Simulation summary

crystal  space group  system  functional  remark  result
monoclinic BeAs2O6(1 1 0) surface  C2/c, #15  against: GaAs  HSE06, as a correction to r2SCAN+rVV10  -  HSE06 ionisation potential (IP) 10.76 eV; HSE06 electron affinity 5.61 eV
triclinic Li3V4O12(0 1 -5) surface  P-1, #2  -  HSE06, as a correction to r2SCAN+rVV10  about 0.6 eV more on a face of like energy; a learned potential puts a cut that couldn't be used 0.10 J/m² lower  HSE06 ionisation potential (IP) 7.28 eV; HSE06 electron affinity of the most stable surface 4.91 eV
trigonal CsRb2K(TeO3)2(01-12) surface  P-3, #147  against: Si  HSE06, as a correction to r2SCAN+rVV10  -  HSE06 ionisation potential (IP) 4.91 eV; HSE06 electron affinity 0.07 eV
monoclinic Mg3Mn2(CN2)5(1 0 0) surface  C2/m, #12  against: CdTe  HSE06, as a correction to r2SCAN+rVV10  -  HSE06 ionisation potential (IP) 5.35 eV; HSE06 electron affinity 1.56 eV